Compound  Case  Method  Effective coordination number of Ta  Mean bond length of Ta [Å]  Effective coordination number of O  Mean bond length of O [Å]
monoclinic (P21/c) Hf0.5Zr0.5O2 with La on 6.25% of the cation sites and Ta on 6.25% of the cation sites  clamped to the polar phase's (001) plane at +2% biaxial strain, in its own lowest orientation, one quasi-random Hf14Zr14La2Ta2O64 cell  r2SCAN+rVV10  6.2  2.034  3.3  2.134